Computed values

## Al5P2As3 (R3m), (11-20) surface, 7.9 Å film
r²SCAN results
electron affinity (EA): 4.20 eV

## ordered Hf0.5Zr0.5S2 (C2/m, no. 12), 2D form, layer number N = 1
optB88-vdW results
electron affinity (EA): 5.62 eV

## B3 AlP, (110) slab, 9.7 Å slab
WC results
electron affinity (EA): 4.74 eV

## Zn3Si2GeN6 (P31m), (10-10) surface, 9.4 Å film
r2SCAN+D3(BJ) results
electron affinity (EA): 4.29 eV